## VUBa3S6 (R-3c)
DFT-HSE06 results
calculated band gap: 2.03 eV

## Ba2Li2SbP (P-6m2)
DFT-HSE06 results
calculated band gap: 1.33 eV

## CmTa2O7 (C2/m)
DFT-r2SCAN results
calculated band gap: 0.00 eV

## C8H16Cl6O5Re2 (P-1)
r2SCAN+rVV10 results
calculated band gap: 1.14 eV